Calculated properties

compound	space group	system	method	result
Cu2CdSnO4	P-3m1	biaxial ε_∥ = +0.75%, (0001) plane	PET-OMat-S (machine-learned potential)	average volume per atom 15.3 Å³/atom
HfPtS4	P2/m	-	r2SCAN	effective mass of electrons 0.43 mₑ
InGa5N6	Cm	[001] axis strained uniaxially by +3%	LDA	average volume per atom 12.0 Å³/atom
Hf3Mo3C2N4	P3m1	-0.75% biaxial strain in the (11-20) plane	LDA	density of states N(E) averaged over approximately E_F ± 0.4 eV 0.403 states/eV per atom; E(ε) − E(0) 2.613 meV/atom; average in-plane stress (tensile positive) -5.134 GPa